- β-Ga2O3 (C2/m), Ge on Ga's site next to N on O's site, charge +1, spin 1/2, on the Ga site with 4 O at a mean 1.84 Å and the O site with 3 Ga at a mean 1.87 Å, about C1 symmetry, nucleus: Ga with 5 O at 1.94 to 2.09 Å and 1 N at 2.01 Å, 2.01 Å from the atom with the most spin: DD-PBE0 on HSE06 geometries (remark: the isotropic part lacks core polarization) gallium-69 contact hyperfine constant -80.8 MHz, ⁶⁹Ga anisotropic hyperfine parameter b (A∥ = a + 2b) -1.38 MHz